formula & space group & system & method & surface formation energy [J m-2] \\
\hline
alpha′-Ag3In & Pm-3m & (111) surface, 7.2 Å film & PBEsol & 0.8 \\
Heusler TiCo$_2$Sn & - & (110) slab, 4.3 Å thick layer & PBE & 1.5 \\